a mean-field microkinetic model on RPBE//rev-vdW-DF2 (worse than guessing on published processes) run on thermal ALD of RuSi on Ru/Si-terminated CsCl-type RuSi(110) from Ru(dmbd)(CO)3, then SiH3N(CH3)2, doses: 10 Pa for 2 s then 100 Pa for 10 s, with 5 s purges, dmbd: 2,3-dimethylbutadiene (remark: this model missed its lab check; growth from the precursor alone may be false; the model has no sink for the precursor's carbon, so any that stays limits growth; no growth of RuSi, with solid C favoured; that may be false, as this functional puts deposition too far uphill) finished: net Ru deposition per ALD cycle at 100 °C = 0.00 atoms/nm², net Si deposition per ALD cycle at 100 °C = 0.00 atoms/nm²
a mean-field microkinetic model on optB88-vdW//rev-vdW-DF2 (worse than guessing on published processes) run on thermal ALD of Ru on Ru(0001) from [RuCl2(CO)3]2, then chd, doses: 10 Pa for 2 s then 100 Pa for 10 s, with 5 s purges, chd: 1,3-cyclohexadiene (remark: this model missed its lab check; the model has no sink for the precursor's carbon, so any that stays limits growth; no growth of Ru; that may be false, as this functional puts deposition too far uphill) finished: net Ru deposition per ALD cycle at 100 °C = 0.00 atoms/nm², net Ru deposition per ALD cycle at 200 °C = 0.00 atoms/nm²